Calculated properties

compound, space group, case, theory, remark, ΔEf [eV]
C2CrN2Ti3, #99, "neutral vacant N site (next to 4 Cr and 2 Ti), 32-atom cell, from the pure elements", PET-OMat-S (machine-learned potential), -, 1.5
Ti2Nb2Ge7Si, C2, "neutral Nb vacancy (next to 8 Ge and 2 Si), 24-atom cell, from the pure elements", LDA, doubtful: it includes the strain energy of another functional's geometry, 2.8
Ag7Ca3Pd2, #12, "neutral interstitial H atom, 36-atom cell, from the pure elements", BEEF-vdW, doubtful: it includes the strain energy of another functional's geometry, 0.3
B4Ir5Sc2, #69, "neutral vacant Ir site (site 2 of 3), 33-atom cell, from the pure elements", r2SCAN+SOC, doubtful: it includes the strain energy of another functional's geometry, 2.5
ordered Hf2BiAs0.5P0.5, #164, "neutral interstitial Hf, 32-atom cell, from the pure elements", LAK, doubtful: it includes the strain energy of another functional's geometry, 4.8
BaCu5P2Pd, #123, "neutral P antisite on the Pd site, 36-atom cell, from the pure elements", AM05, doubtful: it includes the strain energy of another functional's geometry, -0.4
BaMgPdZn, #160, "neutral Mg antisite on the Pd site, 32-atom cell, from the pure elements", MACE-MPA-0 (machine-learned potential), -, 1.7
Ga2In2O8Sn, #12, "neutral In antisite on the Ga site, 39-atom cell, from the pure elements", HSE06, doubtful: it relaxed to a cell whose proportions differ from the given one's by over 8%, 0.8
Al3Cu3NbTa, #99, "neutral vacant Cu site (next to 4 Al, 4 Cu and 4 Nb), 32-atom cell, from the pure elements", vdW-DF2, -, 0.9
Nb5Ga2Sb, I4/mcm, "neutral Sb vacancy, 32-atom cell, from the pure elements", SOGGA, doubtful: it includes the strain energy of another functional's geometry, 5.6
AsCaOSc, #51, "neutral As antisite on the Ca site, 32-atom cell, from the pure elements", vdW-DF-cx, doubtful: it includes the strain energy of another functional's geometry, 5.0
NbNiSi2, #129, "neutral vacant Si site (8-fold site), 32-atom cell, from the pure elements", PBEsol, -, 2.7
CdO3Zn2, #6, "neutral vacant O site (site 1 of 6), 24-atom cell, from the pure elements", SevenNet-0+D3(BJ) (machine-learned potential), -, 3.2
O9Pb3TiZr2, #38, "neutral vacant Zr site, 30-atom cell, from the pure elements", TPSS, doubtful: it includes the strain energy of another functional's geometry, 13.5
Ag2CuS4Sn, #82, "neutral interstitial O atom, 32-atom cell, from the pure elements", PBEsol, -, -0.4
AlCaPt2Sc, #119, "neutral Al antisite on the Ca site, 25-atom cell, from the pure elements", r2SCAN, -, 1.6